Simulation summary

We ran r2SCAN with HSE06 band edges on Ir incorporated on the Zn sublattice (Ir_Zn) in zinc oxide (remark: further charges may be stable) and found that its zero-phonon line energy E_ZPL for capture of an electron by the defect with charge +3 is 1.83 eV, its relaxation energy E_rel (electron capture, initial charge +3) is 0.91 eV, its average phonon energy ⟨ħω⟩ for electron trapping at a defect of charge +3 is 66 meV, its lower-bound estimate of the Huang–Rhys parameter S for electron trapping in charge state +3 is 13.8, its classical electron capture barrier ΔE_b (initial charge +3) is 0.23 eV and its PL peak position for radiative electron capture by the +3 charge state is 0.92 eV.